Calculated properties

intermetallic Pt3Sn4 (No. 12), (110) face, 8.0 Å film by MS-PBEl → work function 4.48 eV
HfNb2Mo (F-43m), Zr substituting for Hf, 1 in 8 by DFT-r2SCAN → lattice constant a 6.615 Å, mean distance from the doped site to its 8 nearest neighbours 2.852 Å, change in volume per atom 0.103 %
intermetallic Y3RuAu2 (No. 123) by DFT-r2SCAN → volume 21.8 Å³/atom
Cs2AuSb (Cmcm), neutral Sb-on-Au antisite, 32-atom cell by DFT (LDA) → calculated widest gap near the Fermi level 0.572 eV, calculated gap between filled and empty levels 0.572 eV
intermetallic PtAu3 (No. 47), neutral Pt on the Au site (next to 8 Au and 4 Pt), 32-atom cell, Pt-rich by DFT-PBEsol → defect formation energy 0.15 eV
Zr6VSb2 (P31m), neutral Zr vacancy (11-fold site), 27-atom cell by MS1 (remark: doubtful: the average over energy may be far from the value at the Fermi level itself, and can even change the other way) → density of states within about 0.4 eV of the Fermi level 0.915 states/eV per atom
Zr3Ti3CoSe2 (P31m), neutral Co-on-Zr antisite, 27-atom cell, from the pure elements by MACE-MPA-0 (machine-learned potential) → defect formation energy 1.44 eV
SrAgCu2Sb2 (P-3m1) by DFT-r2SCAN → lattice constant a 4.416 Å, lattice constant c 7.871 Å
RbAu2PSe4 (I222), (010) surface, 16.0 Å film by GAM → ionization energy 5.09 eV
I1 Nb1 Se1 (No. 216) by DFT-r2SCAN (remark: doubtful: the cell's symmetry or starting geometry may have kept it from a lower structure) → calculated band gap 0.00 eV
La2Pt8P (lanthanum platinum phosphide) (No. 8), neutral Pt vacancy (site 5 of 5), 33-atom cell by DFT-r2SCAN → density of states within about 0.4 eV of the Fermi level 0.441 states/eV per atom
InSiTe3 (P-31m), Li substituting for In, 1 in 6 by TM (remark: doubtful: it includes the strain energy of another functional's geometry) → substitution energy 0.22 eV